Within r²SCAN+rVV10, a shorted capacitor of polar (Pca21) Hf0.5Zr0.5O2 (001) between Ti-ended TiN(111) electrodes (8 cation planes thick, ordered alloy, rock-salt TiN strained to fit the film, abrupt single-domain model, polarization counted from cubic fluorite, polarized from bottom to top, with one added H atom in the top electrode, one per 79 Å², neutral cell, planes counted from the interface that the polarization points away from) (remark: not checked against measurements; the film became distorted at an interface) is found to have a polar cation–anion off-centring along the film normal in cation layer 2 of 0.25 angstrom, a polar cation–anion off-centring along the film normal in cation layer 3 of 0.26 angstrom, a polar cation–anion off-centring along the film normal in cation layer 4 of 0.26 angstrom, a polar cation–anion off-centring along the film normal in cation layer 5 of 0.26 angstrom, a polar cation–anion off-centring along the film normal in cation layer 6 of 0.26 angstrom and a polar cation–anion off-centring along the film normal in cation layer 7 of 0.18 angstrom.

Within r²SCAN molecular dynamics, one impact of a neutral 50 eV Ar atom on reconstructed F-terminated amorphous SiO2 (normally incident, aimed 0.56 Å from F at depth 1.4 Å and 0.92 Å from Si at depth 2.3 Å, substrate temperature 0 K, depths relative to the highest substrate atom, negative above it) (remark: the slab is thin for this impact; one trajectory, not a mean; a learned potential made the glass) is found to have a depth of the incident particle at 29.5 fs of 1.32 angstrom, a depth of the incident particle at 41.8 fs of 1.60 angstrom, a depth of the incident particle at 70.1 fs of 1.65 angstrom, a depth of the incident particle at 119.4 fs of 1.27 angstrom, a depth of the incident particle at 189.5 fs of 0.80 angstrom and a depth of the incident particle at 251.9 fs of 0.45 angstrom.

An N atom (in N2; bonded to N, and to 3 Ta of the surface; one of 2 alike) of reacted N2O (split into N2 (on Ta) and O (on Ta)) on pristine Ta(110) (θ = 0.81 nm⁻²) was studied in PBEsol ΔSCF on r²SCAN+rVV10 geometries (remark: other products may be lower), where its BE(N 1s) relative to the Fermi edge with single-line experimental calibration equals 398.32 eV.

Within HSE06 on r²SCAN geometries, an O atom (bonded to 3 In; 2.69 Å from the defect) at an O vacancy holding one H (charge -1; as H on metal; the missing O was bonded to 2 In and 2 Ga; nearest metals In at 1.9 Å, Ga at 2.1 Å, In at 2.2 Å, Ga at 2.3 Å and Ga at 3.4 Å) in amorphous InGaO_x (In/Ga = 2/1) (remark: such values missed their lab check; a learned potential made the glass; it may ionize in a larger cell; metals trap two of the electrons, and in HSE06 such forms are almost never as stable as charge +1; includes a lasting rearrangement of the glass) is found to have an oxygen-17 quadrupolar coupling C_Q of 5.60 MHz.

One CO molecule in TiSi2O6 in the amorphous state (at one cell's bottleneck, in a ring of 3 Ti, 4 Si and 7 O atoms, centred 2.13 Å from the nearest atom of the undisturbed glass, closest contact C to O 2.46 Å) was studied in r²SCAN+rVV10 (remark: not checked against measurements; a learned potential made the glass; counted from a lower form of the glass), where its percolation barrier for diffusion through the glass, measured from the deepest site equals 1.53 eV.

An In atom (bonded to 6 O; 3.62 Å from the defect) at interstitial H (charge -1; as H on metal; nearest metals Ga at 1.6 Å, In at 2.0 Å, In at 3.3 Å, Ga at 3.4 Å and Ga at 3.5 Å) in amorphous In-Ga oxide (In:Ga = 1:5) was studied in LAK on r²SCAN geometries (remark: such values missed their lab check, which had only other elements; a learned potential made the glass; usually not the lowest form at this charge), where its ¹¹⁵In quadrupolar coupling constant C_Q equals 119 MHz.

Within HSE06 on r²SCAN geometries, zinc oxide (P63mc, no. 186) (wurtzite-type, shear along [1-100] on (0001) superimposed on a constant 4 GPa hydrostatic pressure, other stresses relaxed, stress and strain excluding the hydrostatic preload) (remark: on a coarse k-mesh that may miss the band edges) is found to have a band-gap energy at the highest point of the r2SCAN stress–strain curve of 2.33 eV.

Within DFT-HSE06, an O vacancy with 2 N in place of 2 O beside it near the interface of amorphous Al2O3 on ZnO(11-20) (0.5 angstroms inside the Al2O3 (amorphous) from interface 1) (remark: one site in one model; this method missed its lab check) is found to have a Fermi-contact term A_iso for N-14, atom of highest spin density, q = +1 of 27.0 MHz.

gaseous Si(CH2tBu)(OMe)3 (name: trimethoxy(neopentyl)silane) was studied in binary-encounter-Bethe (BEB) theory on G0W0 levels//ωB97X-D3(BJ) (remark: not checked against measurements), where its electron collisional ionisation rate coefficient in a Maxwellian plasma with kT_e = 2 eV equals 4.9e-16 m³/s, its electron collisional ionisation rate coefficient in a Maxwellian plasma with kT_e = 3 eV equals 4.8e-15 m³/s, its electron collisional ionisation rate coefficient in a Maxwellian plasma with kT_e = 5 eV equals 3.6e-14 m³/s and its electron collisional ionisation rate coefficient in a Maxwellian plasma with kT_e = 10 eV equals 2e-13 m³/s.

Within r²SCAN molecular dynamics, one impact of a neutral 25 eV Ar atom on GaN(0001), with three Cl for every four top Ga atoms (incident along the normal, aimed at a point 0.1 Å from the highest Ga atom, on a line that passes 1.78 Å from Cl 1.8 Å above the top and 1.85 Å from Cl 1.8 Å above the top, slab at 0 K) (remark: not checked against measurements; the total energy wasn't well conserved; one trajectory, not a mean) is found to have an outgoing kinetic energy of the scattered argon projectile of 1.57 eV, a scattered Ar energy normalized to its incident energy of 6.3 % and a kinetic energy of the Cl ejected from the front of 1.45 eV.

Within DFT-HSE06, a tin-on-bismuth substitution (SnBi) in rhombohedral bismuth selenide (R-3m, no. 166) is found to have a d_min(Sn–Se), q = +1 of 2.68 angstrom, a Sn dopant offset from the lattice site at q = +1 of 0.17 angstrom, a d_min(Sn–Se), q = -1 of 2.87 angstrom and a Sn dopant offset from the lattice site at q = -1 of 0.03 angstrom.

the reaction IrCl(CO)3* → IrCl(CO)2* + CO* on Si-terminated IrSi(011) (axes b < a < c) precovered with 19.1 Ir per nm² (surface cell area 1.57 nm²) was studied in harmonic transition-state theory on optB88-vdW//rev-vdW-DF2 (remark: the same calculation in rev-vdW-DF2 missed its lab check on clean surfaces' barriers; an adsorbed state may be short-lived; it may split as it lands; may be too fast, as any rise to the separated fragments isn't counted), where its log10 of the forward rate constant in s⁻¹ at 200 °C equals 12.0, its log10 of the forward rate constant in s⁻¹ at 300 °C equals 12.1 and its log10 of the forward rate constant in s⁻¹ at 400 °C equals 12.2.

gaseous AlH2(NCO) (name: dihydrido(isocyanato)aluminium) was studied in G0W0@ωB97X-D3(BJ)//ωB97X-D3(BJ) (remark: not checked against measurements), where its electron binding energy of occupied level 8, numbered downward from the highest with degenerate levels taken together equals 28.8 eV and its electron binding energy of occupied level 9, numbered downward from the highest with degenerate levels taken together equals 33.8 eV.

the reaction of Ni(PF3)4(g) with SiH4(g) to give NiSi(s), 4 PF3(g) and 2 H2(g) was studied in optB88-vdW//rev-vdW-DF2 (remark: this method missed its lab check, putting depositions too far uphill), where its reaction Gibbs energy at 200 °C with all gaseous species at partial pressures of 1 bar equals -2.22 eV, its reaction Gibbs energy at 300 °C with all gaseous species at partial pressures of 1 bar equals -2.79 eV and its reaction Gibbs energy at 400 °C with all gaseous species at partial pressures of 1 bar equals -3.36 eV.

An O atom (bonded to 3 In; to 4 In without the defect; 3.60 Å from the defect) at an O vacancy with one H 4.2 Å away (charge -1; as H on metal; the missing O was bonded to 2 In and 1 Zn; the metals nearest to the vacant site are In at 1.6 Å, In at 1.8 Å, Zn at 2.2 Å, Zn at 2.6 Å and In at 3.4 Å) in amorphous InGaZnO4 with a low mass density of 5.24 g cm⁻³ was studied in HSE06 on r²SCAN geometries (remark: such values missed their lab check; a learned potential made the glass; metals trap two of the electrons, and in HSE06 such forms are almost never as stable as charge +1), where its oxygen-17 quadrupolar coupling C_Q equals 5.11 MHz.

The removal of one surface atom as RhO2(g) on clean Rh(111) surface after uptake of 16.1 O atoms/nm² (0.75 nm² surface cell) was studied in rev-vdW-DF2//r²SCAN+rVV10 (remark: not checked against measurements; an upper bound; its electronic state is in doubt; r2SCAN+rVV10's magnetism here may be an artefact), where its lowest-energy removal cost among the sites examined, any ligands taken off the surface equals 3.69 eV.